Calculated properties

## bare Ge(100) slab with p(2×2) dimer buckling, surface Ge atom (bonded to 3 Ge, and to Ga of the adsorbate; 0.2 Å below the adsorbate-free surface's top heavy atom) beside intact adsorbed GaEt3, adsorption density 0.78 nm⁻²
r²SCAN on r²SCAN+rVV10 geometries results
remark: at best metastable, as a reacted form is lower
Q_Bader of Ge (ground state): -0.06 e
QTAIM charge of Ge in the presence of the core hole, including the hole's charge: -0.33 e